Simulation summary

With one-shot HSE06 on r²SCAN+rVV10 orbitals and geometries, we obtain for a freestanding (-111)-oriented monoclinic HfO₂ (P21/c) thin film with a thickness of 5 cation layers (each surface carrying 1 added HF per 44 Å²) (remark: not checked against measurements; sensitive to the arrangement of H) an ionisation energy change ΔIE from the bare film (bulk band-edge reference, two-face average) of -0.05 eV. With one-shot HSE06 on r²SCAN+rVV10 orbitals and geometries, we obtain for a substrate-free Hf₀.₅Zr₀.₅O₂ film 6 cation layers thick, cut parallel to the (001) plane of the tetragonal P42/nmc crystal (3.6 × 3.6 × 5.2 Å cell setting, Hf/Zr ordered in alternate layers, substitutional NH on 2 O site(s) per 26 Å² of each surface) (remark: not checked against measurements; it may have no barrier to the lower form; sensitive to the arrangement of H; only metastable) an ionisation energy change ΔIE from the bare film (bulk band-edge reference, two-face average) of -1.82 eV.